Calculated properties

formula; space group; case; method; calculated minimum direct band gap [eV]; measured
B1 SrO; -; -; B3LYP; 5.435; smallest direct gap = 5.79 eV (NaCl structure, 2 K, at X)
ScPO4; I-4; on the lattice of AlPO4; PBE+D3(BJ)-ATM; 5.447; -
NaLiIr2O4; P2/m; -1.2% biaxial strain in the (010) plane; HSE06@PBE; 3.116; -
HfTi3O8; Immm; +1.5% uniaxial strain along [010]; r2SCAN; 2.483; -